MnCo3Ga4 (space group Im-3m); OFR2; theoretical density 9.09 g/cm^3; DOS(EF) 0.72 per eV per atom